Simulation summary

Within ωB97M-V/SMD//B3LYP-D4, Si–O bond cleavage in SiF3-OSi(OH)3 (a cluster model of SiO2) by HF2⁻ in aqueous solution (3 additional explicit water molecules, 1 M etchant, associative mechanism) (remark: this method missed its lab check) is found to have a Gibbs energy barrier at 25 °C (largest rise from the reactants or any minimum reached first) of 23.6 kJ/mol and a log10 of the Eyring rate per bond in s⁻¹ (25 °C, 1 mol/L of etchant) of 8.7.
the aqueous cleavage of the B-O bond of BF2-OSi(OH)3 (a cluster model of borosilicate glass) by OH⁻ (3 further explicit waters, etchant at 1 mol/L, an alternative to the lowest path found, associative path) was studied in ωB97M-V/C-PCM//B3LYP-D4 (remark: this method missed its lab check; rough, as a constrained structure stands in for a saddle), where its Gibbs energy barrier at 25 °C (largest rise from the reactants or any minimum reached first) equals 102.4 kJ/mol.
Within ωB97M-V/C-PCM//B3LYP-D4, Si–O bond cleavage in Si(OH)F2-OSiH3 (a cluster model of SiO2) by OH⁻ in aqueous solution (plus 3 explicit H2O, etchant conc. 1 M, proceeding associatively on a path other than the lowest found) (remark: this method missed its lab check) is found to have a Gibbs energy barrier at 25 °C (largest rise from the reactants or any minimum reached first) of 56.4 kJ/mol.
the wet-etch step in which HF and H3O⁺ in water jointly break the In-O bond of the In2O3 cluster model InF2(H2O)-OIn(OH)2(H2O) (alternative to the lowest reaction path found, bond from metal to entering group formed first, 3 extra explicit waters, c(etchant) = 1 mol/L, etchant fragments already together) was studied in PBE0-D3(BJ)/SMD//B3LYP-D4 (remark: this method missed its lab check; the metal has fewer neighbors than in many solids, so may react far more easily than its film; the metal may hold too few waters; ωB97M-V's barriers on metals are below measured ones; forms with a further bridge, which can be much lower, were left out), where its Gibbs energy barrier at 25 °C (largest rise from the reactants or any minimum reached first) equals 55.4 kJ/mol.
Within ωB97M-V/SMD//B3LYP-D4, the hydrolytic cleavage of the Si-Si bond of SiH2(OH)-SiH(SiH3)2 in liquid water (cluster model for Si) (associative mechanism in pure water, 3 extra explicit H2O, alternative to the lowest-energy path found) (remark: this method missed its lab check) is found to have a Gibbs energy barrier at 25 °C (largest rise from the reactants or any minimum reached first) of 87.5 kJ/mol.
the wet-chemical oxidation of the Ge-Ge bond in a Ge(GeH3)F2-GeH3 cluster representing germanium by aqueous PAA (peracetic acid) (3 more waters included explicitly, 1 mol dm⁻³ etchant, oxidation proceeds stepwise) was studied in PBE0-D3(BJ)/SMD//B3LYP-D4 (remark: this method missed its lab check; ωB97M-V's barriers for Ge and SiGe are far above those from measured etch rates), where its Gibbs energy barrier at 25 °C (largest rise from the reactants or any minimum reached first) equals 96.1 kJ/mol and its log10 of the Eyring rate per bond in s⁻¹ (25 °C, 1 mol/L of etchant) equals -4.0.
the aqueous cleavage of the Si-C bond of Si(OH)3-CH2OH (a cluster model of a low-k film, as made or after a plasma) by water (3 further explicit waters, in pure water, associative path) was studied in DLPNO-CCSD(T)/CBS//B3LYP-D4 plus ωB97M-V/SMD solvation (remark: this method missed its lab check), where its Gibbs energy barrier at 25 °C (largest rise from the reactants or any minimum reached first) equals 176.4 kJ/mol and its log10 of the Eyring rate per bond in s⁻¹ (25 °C, in pure water) equals -18.1.
Within PBE0-D3(BJ)/SMD//B3LYP-D4, the aqueous cleavage of the Ge-Ge bond of Ge(GeH3)(SiH3)(OH)-GeH3 (a cluster model of SiGe) by water (3 further explicit waters, in pure water, an alternative to the lowest path found, direct path with no adduct) (remark: this method missed its lab check; rough, as a constrained structure stands in for a saddle; ωB97M-V's barriers for Ge and SiGe are far above those from measured etch rates) is found to have a Gibbs energy barrier at 25 °C (largest rise from the reactants or any minimum reached first) of 148.0 kJ/mol.
oxidation by aqueous HO2⁻ of the Ge–Ge bond in germanium modeled as a GeH(GeH3)F–GeH3 cluster (3 more waters included explicitly, 1 mol dm⁻³ etchant, oxidation proceeds stepwise) was studied in ωB97M-V/SMD//B3LYP-D4 (remark: this method missed its lab check; ωB97M-V's barriers for Ge and SiGe are far above those from measured etch rates), where its Gibbs energy barrier at 25 °C (largest rise from the reactants or any minimum reached first) equals 89.3 kJ/mol, its log10 of the Eyring rate per bond in s⁻¹ (25 °C, 1 mol/L of etchant) equals -2.8 and its log10 of the second-order Eyring rate constant per bond in L mol⁻¹ s⁻¹ (25 °C, dilute limit) equals -0.5.
the aqueous-phase H2O2 oxidation of the SiH(SiH3)(OH)-SiH3 cluster model of Si at its Si-Si bond (one-step oxidation, [etchant] = 1 M, 3 extra explicit H2O) was studied in ωB97M-V/C-PCM//B3LYP-D4 (remark: this method missed its lab check; a lower path may exist), where its Gibbs energy barrier at 25 °C (largest rise from the reactants or any minimum reached first) equals 111.1 kJ/mol and its log10 of the Eyring rate per bond in s⁻¹ (25 °C, 1 mol/L of etchant) equals -6.7.
the reaction of the SiO2 model cluster SiF3-OSiH3 with two molecules of HF in water that breaks the Si–O bond (3 additional explicit water molecules, 1 M preassociated etchant, associative pathway) was studied in r²SCAN-D4/SMD//B3LYP-D4 (remark: this method missed its lab check), where its Gibbs energy barrier at 25 °C (largest rise from the reactants or any minimum reached first) equals 22.1 kJ/mol and its log10 of the Eyring rate per bond in s⁻¹ (25 °C, 1 mol/L of preassociated etchant) equals 8.9.
the aqueous cleavage of the Si-Si bond of SiH-Si at a corner of a ten-atom cage cut from silicon and capped with H, as on a (111) face (a cluster model of silicon) by HF2⁻ (3 further explicit waters, etchant at 1 mol/L, associative path) was studied in ωB97M-V/C-PCM//B3LYP-D4 (remark: this method missed its lab check; a lower path may exist), where its Gibbs energy barrier at 25 °C (largest rise from the reactants or any minimum reached first) equals 118.5 kJ/mol and its log10 of the Eyring rate per bond in s⁻¹ (25 °C, 1 mol/L of etchant) equals -8.0.
the aqueous cleavage of the Si-N bond of Si(NHSiH3)2(OH)-NHSiH3 (a cluster model of silicon nitride) by NH2OH (by its O) (plus 3 explicit H2O, etchant conc. 1 M, proceeding associatively on a path other than the lowest found) was studied in ωB97M-V/C-PCM//B3LYP-D4 (remark: this method missed its lab check; ωB97M-V's Si-N barriers are far below those from measured etch rates), where its Gibbs energy barrier at 25 °C (largest rise from the reactants or any minimum reached first) equals 78.1 kJ/mol.
the aqueous wet-etch step in which HF breaks the Ge-H bond of GeH(GeH3)(OH)-H (a cluster model for germanium) (1 M etchant, +3 explicit H2O, direct reaction, no adduct formed) was studied in ωB97M-V/C-PCM//B3LYP-D4 (remark: this method missed its lab check; ωB97M-V's barriers for Ge and SiGe are far above those from measured etch rates), where its Gibbs energy barrier at 25 °C (largest rise from the reactants or any minimum reached first) equals 126.0 kJ/mol and its log10 of the Eyring rate per bond in s⁻¹ (25 °C, 1 mol/L of etchant) equals -9.3.
the breaking of the In-P bond in a cluster model of InP, InCl2(H2O)-PH2, on reaction with H3PO4 in the aqueous phase (1 M etchant, 3 more waters treated explicitly, bond from the metal to the incoming group forms first) was studied in PBE0-D3(BJ)/SMD//B3LYP-D4 (remark: this method missed its lab check; the metal has fewer neighbors than in many solids, so may react far more easily than its film; the metal may hold too few waters; ωB97M-V's barriers on metals are below measured ones), where its Gibbs energy barrier at 25 °C (largest rise from the reactants or any minimum reached first) equals 50.6 kJ/mol and its log10 of the Eyring rate per bond in s⁻¹ (25 °C, 1 mol/L of etchant) equals 3.9.
Within LC-ωPBE-D3(BJ)/SMD//B3LYP-D4, Si–N hydrolysis (cluster: Si(OH)3-NHBH2, model for: SiBN, reagent and solvent: water) (associative mechanism, in pure water, 3 extra water molecules treated explicitly) (remark: this method missed its lab check; ωB97M-V's Si-N barriers are far below those from measured etch rates) is found to have a Gibbs energy barrier at 25 °C (largest rise from the reactants or any minimum reached first) of 109.4 kJ/mol and a log10 of the Eyring rate per bond in s⁻¹ (25 °C, in pure water) of -6.4.
Within ωB97M-V/C-PCM//B3LYP-D4, the SiF3-OSi(OH)3 + HF2⁻ + NH4⁺ reaction (aqueous, Si-O cleavage, SiO2 cluster model) (3 additional explicit water molecules, 1 M preassociated etchant, associative pathway) (remark: this method missed its lab check) is found to have a Gibbs energy barrier at 25 °C (largest rise from the reactants or any minimum reached first) of 24.3 kJ/mol and a log10 of the Eyring rate per bond in s⁻¹ (25 °C, 1 mol/L of preassociated etchant) of 8.5.
Within LC-ωPBE-D3(BJ)/SMD//B3LYP-D4, the aqueous cleavage of the Ga-As bond of Ga(OH)2(H2O)-AsH2 (a cluster model of GaAs) by acetic acid (3 further explicit waters, etchant at 1 mol/L, a path on which the metal first binds the new group) (remark: this method missed its lab check; a lower path may exist; the metal has fewer neighbors than in many solids, so may react far more easily than its film; the metal may hold too few waters; ωB97M-V's barriers on metals are below measured ones) is found to have a Gibbs energy barrier at 25 °C (largest rise from the reactants or any minimum reached first) of 80.7 kJ/mol and a log10 of the Eyring rate per bond in s⁻¹ (25 °C, 1 mol/L of etchant) of -1.3.
HF2⁻-mediated Si–N bond scission in aqueous solution at a Si(OH)-NH vertex of the Si4(NH)6 cage (silicon nitride cluster model, H on the other vertices) (plus 3 explicit H2O, etchant conc. 1 M, proceeding associatively on a path other than the lowest found) was studied in ωB97M-V/C-PCM//B3LYP-D4 (remark: this method missed its lab check; ωB97M-V's Si-N barriers are far below those from measured etch rates), where its Gibbs energy barrier at 25 °C (largest rise from the reactants or any minimum reached first) equals 55.2 kJ/mol.
Within LC-ωPBE-D3(BJ)/SMD//B3LYP-D4, Si nitride Si-N bond cleavage by HF2⁻ (Si(NH2)3-NHSi(OH)3 cluster, aqueous phase) (3 additional explicit water molecules, 1 M etchant, associative mechanism) (remark: this method missed its lab check; probably overstates the barrier, as another protonated group would leave first; ωB97M-V's Si-N barriers are far below those from measured etch rates) is found to have a Gibbs energy barrier at 25 °C (largest rise from the reactants or any minimum reached first) of 46.7 kJ/mol and a log10 of the Eyring rate per bond in s⁻¹ (25 °C, 1 mol/L of etchant) of 4.6.
the breaking of the Ga-Sb bond in a cluster model of GaSb, Ga(OH)2(H2O)-SbH2, on reaction with HF in the aqueous phase (1 M etchant, 3 more waters treated explicitly, bond from the metal to the incoming group forms first) was studied in LC-ωPBE-D3(BJ)/SMD//B3LYP-D4 (remark: this method missed its lab check; the metal has fewer neighbors than in many solids, so may react far more easily than its film; the metal may hold too few waters; ωB97M-V's barriers on metals are below measured ones), where its Gibbs energy barrier at 25 °C (largest rise from the reactants or any minimum reached first) equals 109.8 kJ/mol and its log10 of the Eyring rate per bond in s⁻¹ (25 °C, 1 mol/L of etchant) equals -6.4.
the aqueous cleavage of the Si-N bond of Si(OPO(OH)2)(OH)2-NHSiH3 (a cluster model of nitride in phosphoric acid) by HF2⁻ (3 further explicit waters, etchant at 1 mol/L, an alternative to the lowest path found, associative path) was studied in PBE0-D3(BJ)/SMD//B3LYP-D4 (remark: this method missed its lab check; ωB97M-V's Si-N barriers are far below those from measured etch rates), where its Gibbs energy barrier at 25 °C (largest rise from the reactants or any minimum reached first) equals 36.7 kJ/mol.
Within DLPNO-CCSD(T)/CBS//B3LYP-D4 plus ωB97M-V/SMD solvation, the aqueous cleavage of the Si-H bond of Si(SiH3)(PH2)(OH)-H (a cluster model of silicon with phosphorus) by OH⁻ (3 additional explicit water molecules, 1 M etchant, associative mechanism) (remark: this method missed its lab check) is found to have a Gibbs energy barrier at 25 °C (largest rise from the reactants or any minimum reached first) of 65.2 kJ/mol and a log10 of the Eyring rate per bond in s⁻¹ (25 °C, 1 mol/L of etchant) of 1.4.
Si–Si scission by aqueous HF/CH3COOH in Si(SiH3)(OH)2-SiH3 (Si cluster model) (microsolvated by 3 additional H2O, c(preassociated etchant) = 1 mol/L, competing associative path, not the lowest path found) was studied in ωB97M-V/SMD//B3LYP-D4 (remark: this method missed its lab check), where its Gibbs energy barrier at 25 °C (largest rise from the reactants or any minimum reached first) equals 75.5 kJ/mol.